DFT results

Task: estimate the rev-vdW-DF2 result for SiI2N(C(CH3)(NCH3))(CH3) adsorbed on Si-terminated IrSi(011) (axes b < a < c) (remark: some starts fell apart, so it may be short-lived).
Answer: Bader net charge Q<sub>ads</sub> 0.13 e, adsorbate-induced work function change, one adsorbate per 1.57 nm² -1.05 eV and harmonic ν<sub>max</sub> of the adsorbate 3073 cm^-1

Q: What does rev-vdW-DF2 give for Mo(C6H6) adsorbed on Si-terminated hexagonal MoSi2(10-11)?
A: The Bader net charge Q<sub>ads</sub> is 0.36 e, the adsorbate-induced work function change, one adsorbate per 1.07 nm² is -0.94 eV and the harmonic ν<sub>max</sub> of the adsorbate is 3116 cm^-1.